Simulation summary

Q: What does rev-vdW-DF2 give for the reaction Rh(EtCp)(chd)* + H* → Rh(chd)* + EtCpH* on Rh(211) precovered with 11.2 H per nm² (1.78 nm² cell, EtCpH: 1-ethylcyclopentadiene, chd: 1,3-cyclohexadiene) (remark: an earlier saddle may be higher)?
A: The stretched Rh-C bond length in the TS geometry (bond breaking) is 2.88 Å, the C-H bond length in the transition state (forming bond) is 1.44 Å, the imaginary frequency of the transition state (magnitude, rigid slab) is 862 cm⁻¹, the net Bader charge on the adsorbate in the activated complex is 0.11 e and the ZPE difference between transition state and initial state is -0.05 eV.